{"formula": "InBeCuS3", "sg": "Cc", "xc": "an optimally tuned hybrid with spin-orbit coupling", "theoretical VBM–CBM gap [eV]": 2.29}